With r2SCAN, we obtain for the point defect Sn_In in indium gallium arsenide (InGa2As3) in P1, #1 (1/6 substitution) a cell parameter a of 5.837 angstrom, a lattice parameter b of 7.133 angstrom, a lattice parameter c of 8.254 angstrom, an average bond length at the dopant site (4 nearest neighbors) of 2.645 angstrom and a per-atom volume change ΔV/V_0 of 1.201 %.
Calculations on Ge substituting for Ti in Sn2TiO4 in P42/mbc (1 in 4) with r2SCAN yield a cell parameter a of 8.502 angstrom, a lattice parameter c of 5.899 angstrom, an average bond length at the dopant site (6 nearest neighbors) of 1.923 angstrom and a per-atom volume change ΔV/V_0 of -1.149 %.